Simulation summary

rev-vdW-DF2 predicts that the step HCOOH* → COOH* + H* on COD-precovered Ru(0001) (1.3 COD/nm²) (1.59 nm² cell, cod: 1,5-cyclooctadiene) (remark: this method missed its lab check on clean surfaces' barriers; any barrier to entering the layer is left out) has an energy of the transition state relative to the gas-phase reactant of -0.50 eV.
rev-vdW-DF2 gives N$_{2}$H$_{4}$* → NH$_{2}$NH* + H* on Cp-precovered Mo(321) (2.4 Cp/nm²) (slab cell with a surface area of 1.67 nm²) (remark: this method missed its lab check on clean surfaces' barriers; the layer has a lower arrangement that the search missed; any barrier to entering the layer is left out) an energy of the transition state relative to the gas-phase reactant of -1.10 eV.
RPBE//rev-vdW-DF2 gives the reaction chd* → cyclo[CH2CHCHCHCHCH]* + H* on Rh(111) precovered with 1.3 hfac per nm² (1.57 nm² cell, chd: 1,3-cyclohexadiene, hfac: hexafluoroacetylacetonate) (remark: any barrier to entering the layer is left out) an energy of the transition state relative to the gas-phase reactant of -0.44 eV.
r²SCAN+rVV10//rev-vdW-DF2 gives HCOOH(ads) → CHOH(ads) + O(ads) on Ir(211) with 1.6 nm⁻² of preadsorbed hexafluoroacetylacetonate (1.82 nm² cell, hfac: hexafluoroacetylacetonate) (remark: the same calculation in rev-vdW-DF2 missed its lab check on clean surfaces' barriers; any barrier to entering the layer is left out) an energy of the transition state relative to the gas-phase reactant of -0.70 eV.